Computed values

We ran ωB97X-D3(BJ) on the Ta(CH3O)4(HCHO) + HCl abstraction channel of the gas-phase Cl + Ta(CH3O)5 reaction and found that its Hirshfeld charge q(Ta) in the first product is 0.88 e, its r_Cl–H (new bond in product 2) is 1.28 Å, its Cl–H Mayer bond order in the second product (new bond) is 0.99 and its Hirshfeld charge on Cl in the second product is -0.13 e.